formula, space group, system, functional, result
Y2AlSi, Amm2, spin-orbit: if heavy, DFT-r2SCAN, "phonon-limited resistivity at 300 K along the best direction in r2SCAN, with any correction for spin-orbit coupling 18.48 μΩ cm; ratio of the highest to the lowest resistivity by direction in r2SCAN, with any correction for spin-orbit coupling 7.94; phonon-limited resistivity at 77 K by Ziman's formula in r2SCAN, with any correction for spin-orbit coupling 5.18 μΩ cm; rise of the phonon-limited resistivity with temperature at 300 K in r2SCAN, with any correction for spin-orbit coupling 0.375 % per K; Drude lifetime of the electrons at 300 K in r2SCAN, with any correction for spin-orbit coupling 13.2 fs; plasma energy in r2SCAN, with any correction for spin-orbit coupling 3.15 eV"
YSc2Ti3B12, P6/mmm, -, DFT-r2SCAN, "phonon-limited resistivity at 300 K along the best direction in r2SCAN, with any correction for spin-orbit coupling 7.57 μΩ cm"
Y4SiSe3, R-3m, spin-orbit: if heavy, DFT-r2SCAN, "phonon-limited resistivity at 300 K along the best direction in r2SCAN, with any correction for spin-orbit coupling 36.86 μΩ cm; ratio of the highest to the lowest resistivity by direction in r2SCAN, with any correction for spin-orbit coupling 1.38; phonon-limited resistivity at 77 K by Ziman's formula in r2SCAN, with any correction for spin-orbit coupling 7.65 μΩ cm; rise of the phonon-limited resistivity with temperature at 300 K in r2SCAN, with any correction for spin-orbit coupling 0.351 % per K; Drude lifetime of the electrons at 300 K in r2SCAN, with any correction for spin-orbit coupling 8.2 fs; plasma energy in r2SCAN, with any correction for spin-orbit coupling 3.83 eV"
Zr5BC4, I4/m, spin-orbit: if heavy, DFT-r2SCAN, "phonon-limited resistivity at 300 K along the best direction in r2SCAN, with any correction for spin-orbit coupling 10.55 μΩ cm; ratio of the highest to the lowest resistivity by direction in r2SCAN, with any correction for spin-orbit coupling 1.14; phonon-limited resistivity at 77 K by Ziman's formula in r2SCAN, with any correction for spin-orbit coupling 0.61 μΩ cm; rise of the phonon-limited resistivity with temperature at 300 K 0.504 % per K; Drude lifetime of the electrons at 300 K in r2SCAN, with any correction for spin-orbit coupling 22.6 fs; plasma energy in r2SCAN, with any correction for spin-orbit coupling 4.33 eV"
ScTi2N3, P-3m1, spin-orbit: if heavy, DFT-r2SCAN, "phonon-limited resistivity at 300 K along the best direction in r2SCAN, with any correction for spin-orbit coupling 24.11 μΩ cm; ratio of the highest to the lowest resistivity by direction in r2SCAN, with any correction for spin-orbit coupling 1.55; phonon-limited resistivity at 77 K by Ziman's formula in r2SCAN, with any correction for spin-orbit coupling 2.06 μΩ cm; rise of the phonon-limited resistivity with temperature at 300 K in r2SCAN, with any correction for spin-orbit coupling 0.448 % per K; Drude lifetime of the electrons at 300 K in r2SCAN, with any correction for spin-orbit coupling 6.8 fs; plasma energy in r2SCAN, with any correction for spin-orbit coupling 5.12 eV"
LiPd2Be15, P3m1, -, DFT-r2SCAN, "phonon-limited resistivity at 300 K along the best direction in r2SCAN, with any correction for spin-orbit coupling 22.48 μΩ cm"
Ti2CN, P4/mmm, -, DFT-r2SCAN, "phonon-limited resistivity at 300 K along the best direction in r2SCAN, with any correction for spin-orbit coupling 13.68 μΩ cm"
Zr3Al3N, Fd-3m, spin-orbit: if heavy, DFT-r2SCAN, "phonon-limited resistivity at 300 K along the best direction in r2SCAN, with any correction for spin-orbit coupling 74.14 μΩ cm; ratio of the highest to the lowest resistivity by direction in r2SCAN, with any correction for spin-orbit coupling 1.00; phonon-limited resistivity at 77 K by Ziman's formula in r2SCAN, with any correction for spin-orbit coupling 7.72 μΩ cm; rise of the phonon-limited resistivity with temperature at 300 K in r2SCAN, with any correction for spin-orbit coupling 0.402 % per K; Drude lifetime of the electrons at 300 K 11.1 fs; plasma energy in r2SCAN 2.44 eV"
Sc4ZnAl3, R-3m, -, DFT-r2SCAN, "phonon-limited resistivity at 300 K along the best direction in r2SCAN, with any correction for spin-orbit coupling 17.54 μΩ cm"
Sc2ZrN3, I4/mmm, -, DFT-r2SCAN, "phonon-limited resistivity at 300 K along the best direction in r2SCAN, with any correction for spin-orbit coupling 11.06 μΩ cm"
Li5Cu2Ge2, P-3m1, spin-orbit: if heavy, DFT-r2SCAN, "phonon-limited resistivity at 300 K along the best direction in r2SCAN, with any correction for spin-orbit coupling 7.29 μΩ cm; ratio of the highest to the lowest resistivity by direction in r2SCAN, with any correction for spin-orbit coupling 17.89; phonon-limited resistivity at 77 K by Ziman's formula 1.48 μΩ cm; rise of the phonon-limited resistivity with temperature at 300 K in r2SCAN, with any correction for spin-orbit coupling 0.382 % per K; Drude lifetime of the electrons at 300 K in r2SCAN, with any correction for spin-orbit coupling 22.2 fs; plasma energy in r2SCAN, with any correction for spin-orbit coupling 4.55 eV"
211 MAX phase V2AlC, -, spin-orbit: if heavy, DFT-r2SCAN, "phonon-limited resistivity at 300 K along the best direction in r2SCAN, with any correction for spin-orbit coupling 13.79 μΩ cm; ratio of the highest to the lowest resistivity by direction in r2SCAN, with any correction for spin-orbit coupling 4.44; phonon-limited resistivity at 77 K by Ziman's formula 1.08 μΩ cm; rise of the phonon-limited resistivity with temperature at 300 K in r2SCAN, with any correction for spin-orbit coupling 0.458 % per K; Drude lifetime of the electrons at 300 K in r2SCAN, with any correction for spin-orbit coupling 15.6 fs; plasma energy in r2SCAN, with any correction for spin-orbit coupling 4.11 eV"